Calculated properties

Mg2TiAu3 in P4/mmm, (110) surface, 8.9 Å film by r2SCAN (remark: doubtful) → spin polarisation in the vicinity of the Fermi level 13.30 %
Mn2Rh3Sb in P-3m1, (11-20) surface, 8.7 Å film by HSEsol (remark: doubtful: it includes the strain energy of another functional's geometry) → surface energy 1.78 J m-2
TiPt4S3Se7 in P3m1, trigonal, S-site I (site 1 of 3), 1 in 9 by LDA → density of states N(E) averaged over approximately E_F ± 0.4 eV 0.317 states/eV per atom
niobium tin sulfide Nb6SnS8 in P-3, trigonal, neutral S vacancy (6-fold site), 30-atom cell by PBEsol → mean outward relaxation of the nearest neighbours around the defect 0.018 angstrom, maximum host-atom displacement Δr_max 0.779 angstrom
titanium cobalt nickel silicide TiCo2NiSi5 in P3m1, trigonal, Ti-site Nb, 1 in 4 by LDA (remark: doubtful: it includes the strain energy of another functional's geometry) → substitution energy 0.56 eV
Rh4Pd, (001) film, about 14 Å thick ({110} on the underlying cubic axes), with Pt for the outermost Rh by r2SCAN → density of states N(E) averaged over approximately E_F ± 0.2 eV 1.683 states/eV per atom
Tl2O in R-3m, neutral Tl vacancy (site 2 of 2), 24-atom cell by r2SCAN+rVV10 → total spin magnetic moment of the cell 1 μB, maximum spin magnetic moment on a single atom 0.165 μB
intermetallic AgIn5, film with its surfaces parallel to the (010) planes, about 13 Å thick by HSE06 → calculated band gap 0.00 eV
SnPt4Se10 in P-3m1, neutral Se vacancy (site 4 of 5), 45-atom cell, from the pure elements by MACE-MPA-0 (machine-learned potential) (remark: doubtful: it includes the strain energy of another functional's geometry) → formation energy E_f 1.52 eV
Ca3Cu3Ga6SnSi2 in C2, monoclinic by r2SCAN → Si–neighbour distance averaged over the 5 closest atoms 2.452 angstrom, Sn–neighbour distance averaged over the 5 closest atoms 2.689 angstrom
calcium tin selenide Ca3SnSe4 in P4/mmm, tetragonal, (110) facet, 14.7 Å film by PET-OMAD-S (machine-learned potential) → surface energy 0.36 J m-2
intermetallic Ti5TaIr2 in P-4m2, tetragonal by r2SCAN+rVV10 → density of states N(E) averaged over approximately E_F ± 0.4 eV 1.087 states/eV per atom